First-principles data

| Crystal | Space group | System | Method | Remark | Result |
|---|---|---|---|---|---|
| scheelite-type GeO₄Zr | - | (110) plane strained biaxially by -1.2% | GGA-PBEsol | - | strain-induced change in total energy 3.208 meV per atom; mean biaxial stress (tension positive) -3.981 GPa |
| ordered Si₀.₅Ge₀.₅ | No. 166 | +1.5% [0001] uniaxial strain, lateral dimensions fixed | LDA | - | strain-induced change in total energy 2.523 meV per atom; uniaxial tensile stress (negative in compression) 2.596 GPa |
| NaNbN2 | R-3m | +2% uniaxial strain along [1-100] | MACE-MPA-0 (machine-learned potential) | - | strain-induced change in total energy 4.411 meV per atom; uniaxial tensile stress (negative in compression) 5.655 GPa |
| Al5BN6 | R3 | +1.2% uniaxial strain along [0001] | PET-MAD-S 1.6+D3(BJ) (machine-learned potential) | - | strain-induced change in total energy 1.410 meV per atom; uniaxial tensile stress (negative in compression) 4.017 GPa |
| Co₃O₆PdPt₂ | No. 12 | (001) plane strained biaxially by +2.4% | GGA-PBEsol | - | strain-induced change in total energy 14.15 meV per atom; mean biaxial stress (tension positive) 9.292 GPa |
| ordered Ga₀.₈Al₀.₂P₀.₈As₀.₂ | No. 44 | (001) plane strained biaxially by -1.6% | GFN1-xTB (tight binding) | - | strain-induced change in total energy 3.769 meV per atom; mean biaxial stress (tension positive) -1.724 GPa |
| zinc-blende CdS | - | (110) plane strained biaxially by -1.5% | PET-OMAD-S (machine-learned potential) | - | strain-induced change in total energy 2.856 meV per atom; mean biaxial stress (tension positive) -1.242 GPa |
| Sb₂Se₂SnTe₂ | No. 160 | under uniaxial strain of +2% in the [11̄00] direction | rev-vdW-DF2 | - | strain-induced change in total energy 1.827 meV per atom; uniaxial tensile stress (negative in compression) 0.993 GPa |
| Hf₂N₃Nb | No. 164 | under uniaxial strain of +4.5% in the [0001] direction | GGA-PBEsol | doubtful | strain-induced change in total energy 22.22 meV per atom |
| CN₅V₆ | No. 10 | (001) plane strained biaxially by +2% | GFN1-xTB (tight binding) | - | strain-induced change in total energy 7.020 meV per atom; mean biaxial stress (tension positive) 5.703 GPa |
| ordered Mg₀.₅Zn₀.₅O | No. 115 | strained +5.4% in shear between [110] and [001] | PET-OMat-S (machine-learned potential) | - | strain-induced change in total energy 7.915 meV per atom; stress in shear 3.856 GPa |
| Sn3GeS8 | - | sheet, +1% uniaxial strain along a shortest lattice vector | GGA-PBE | - | strain-induced change in total energy 0.788 meV per atom; uniaxial membrane stress (negative in compression) 0.641 N/m |
| BN | No. 194 | (0001) plane strained biaxially by +1.2% | rVV10 | - | strain-induced change in total energy 8.377 meV per atom; mean biaxial stress (tension positive) 11.84 GPa |
| O₄TiW | No. 65 | (001) plane strained biaxially by -0.75% | PET-OMAD-S (machine-learned potential) | - | strain-induced change in total energy 1.563 meV per atom; mean biaxial stress (tension positive) -3.048 GPa |
| Ba₂O₆SnTi | No. 123 | (100) plane strained biaxially by -1.6% | r²SCAN | - | strain-induced change in total energy 7.596 meV per atom; mean biaxial stress (tension positive) -5.849 GPa |
| HfTi2V2N5 | R-3m | -1.6% uniaxial strain along [0001] | GFN1-xTB (tight binding) | doubtful: it relaxed to a cell whose proportions differ from the given one's by over 8% | strain-induced change in total energy 1.468 meV per atom; uniaxial tensile stress (negative in compression) -4.841 GPa |